Compound, Space group, Theory, Remark, Energy of mixing from ScAuAl and ScAgAl in the P-62c structure [meV/atom]
Sc₂AgAuAl₂, P3, PET-OMAD-S (machine-learned potential), doubtful, 1.614